compound; space group; case; functional; remark; defect formation energy [eV]
nickel aluminum telluride Ni6AlTe2; Cm; neutral Te_i, 36-atom cell, μi = μi(pure element); GAM; doubtful: it includes the strain energy of another functional's geometry; 2.23
rubidium magnesium chloride RbMgCl3; Pm-3m; neutral Mg_i, 40-atom cell, μi = μi(pure element); PET-OMat-S (machine-learned potential); -; 3.14
scandium carbide Sc3C; R-3m; neutral Vac_C, 36-atom host supercell, Sc-rich regime; DFT-PBEsol; -; 0.15
TaW3MoN5; P3m1; neutral O interstitial, 40-atom cell, from the pure elements; TM; doubtful: it includes the strain energy of another functional's geometry; 4.02
platinum copper arsenide Pt6Cu5As; Immm; neutral Vac_Pt (next to 1 As, 7 Cu and 4 Pt), 36-atom cell, μi = μi(pure element); DFT-PBEsol; -; 1.48
strontium platinum zinc antimonide SrPt4ZnSb; P-1; neutral Vac_Pt (site 3 of 4), 42-atom cell, μi = μi(pure element); DFT-r2SCAN; -; 2.06
GeHf2Sb; R3m; neutral Vac_Ge, 28-atom cell, μi = μi(pure element); DFT-PBEsol; -; 2.89
zirconium tungsten oxide ZrWO4; I41/amd; neutral Zr_W, 24-atom cell, μi = μi(pure element); r2SCAN+SOC; doubtful: it includes the strain energy of another functional's geometry; -6.38